DFT results

When a free-standing (110) film of 8 cation layers cut from monoclinic (P21/c) HfO2 (with 1 HCl taken up on each face per 38 Å² cell) is calculated with r²SCAN+rVV10 (remark: not checked against measurements; sensitive to the arrangement of H), the vacuum-level difference ΔE_vac between the two sides (absolute value) is 0.00 eV and the change in ionization potential relative to the bare film (from the bulk VBM, averaged over both surfaces) is 2.00 eV.
When a t-ZrO2 (110) slab in vacuum (P42/nmc, 6 cation layers) (indexed in a 3.6 × 3.6 × 5.2 Å basis, double-sided HF adsorption, 2 per side per 26 Å² cell) is calculated with PBEsol on r²SCAN+rVV10 geometries (remark: not checked against measurements; sensitive to the arrangement of H), the vacuum-level difference ΔE_vac between the two sides (absolute value) is 0.00 eV.
We ran r²SCAN+rVV10 on a t-Hf0.5Zr0.5O2 (110) slab in vacuum (P42/nmc, 6 cation layers) (indexing cell: 3.6 × 3.6 × 5.2 Å, cation order: alternating Hf/Zr planes, H2O coverage: 4 per 26 Å² cell on each face) (remark: not checked against measurements; some molecules are loosely bound and turn easily; sensitive to the arrangement of H) and found that its vacuum-level difference ΔE_vac between the two sides (absolute value) is 0.01 eV and its change in ionization potential relative to the bare film (from the bulk VBM, averaged over both surfaces) is -1.47 eV.